GGA-PBE gives C15 YFe2 [Fd-3m] an Y spin moment of 0.32 Bohr magnetons.